DFT results

Cl⁺ fragment ion production via e⁻ + Cl₂O → ClO + Cl⁺ + 2e⁻ in the gas phase
functional: PBE0-D3(BJ)//ωB97X-D3(BJ)
remark: not checked against measurements
thermochemical threshold E_th(0 K): 14.32 eV

the gas-phase dissociative ionization e⁻ + isoprene → CH3C(CH2)CCH2 + H⁺ + 2 e⁻, parent molecule: 2-methyl-1,3-butadiene
functional: PBE0-D3(BJ)//ωB97X-D3(BJ)
thermochemical threshold E_th(0 K): 17.71 eV

gas-phase dissociative electron attachment e⁻ + TeHEt → TeH⁻ + C2H5
functional: ωB97M-V//ωB97X-D3(BJ)
remark: not checked against measurements
thermochemical threshold E_th(0 K): 0.13 eV

Cl⁻ formation from gaseous ZrCl₄(AsH₃) by electron-induced ion-pair dissociation, leaving ZrCl₃(AsH₃)⁺
functional: ωB97M-V//ωB97X-D3(BJ)
remark: not checked against measurements
thermochemical threshold E_th(0 K): 7.62 eV

gas-phase dissociative electron attachment e⁻ + P(NMe2)3 → P(NMe2)2⁻ + NMe2
functional: r2SCAN-D4//ωB97X-D3(BJ)
remark: not checked against measurements
thermochemical threshold E_th(0 K): 2.11 eV

gas-phase ion-pair formation e⁻ + BH2(OtBu) → BH2⁻ + OtBu⁺ (rearranged) + e⁻
functional: CCSD(T)//ωB97X-D3(BJ)
remark: not checked against measurements; a ground state's spin is unsure
thermochemical threshold E_th(0 K): 11.72 eV

the gas-phase ion-pair formation e⁻ + PtBr2(CO)2 → PtBr(CO)2⁺ + Br⁻ + e⁻
functional: B2GP-PLYP-D3(BJ)//ωB97X-D3(BJ)
remark: not checked against measurements
thermochemical threshold E_th(0 K): 8.01 eV

gas-phase dissociative ionization e⁻ + GaMe3(NCMe) → GaMe3 + MeCN⁺ + 2 e⁻, NCMe: acetonitrile
functional: PBE0-D3(BJ)//ωB97X-D3(BJ)
remark: not checked against measurements
thermochemical threshold E_th(0 K): 12.21 eV

gas-phase ion-pair formation e⁻ + Mo(NtBu)2(NMe2)2 → Mo(NtBu)2(NMe2)⁺ + NMe2⁻ + e⁻
functional: r2SCAN-D4//ωB97X-D3(BJ)
remark: not checked against measurements
thermochemical threshold E_th(0 K): 8.88 eV

gas-phase dissociative electron attachment e⁻ + GeF(dmamp) → GeF⁻ + dmamp, dmamp: 1-dimethylamino-2-methyl-2-propoxo
functional: B2GP-PLYP-D3(BJ)//ωB97X-D3(BJ)
remark: not checked against measurements
thermochemical threshold E_th(0 K): 4.03 eV

gas-phase ion-pair process e⁻ + IrCl(NH₂) → IrCl⁺ + NH₂⁻ + e⁻
functional: PBE0-D3(BJ)//ωB97X-D3(BJ)
remark: not checked against measurements; a ground state's spin is unsure
thermochemical threshold E_th(0 K): 11.89 eV

gas-phase electron-impact dissociative ionization e + CH₂ClBr → CH₂Cl⁺ + Br + 2e
functional: PBE0-D3(BJ)//ωB97X-D3(BJ)
thermochemical threshold E_th(0 K): 11.53 eV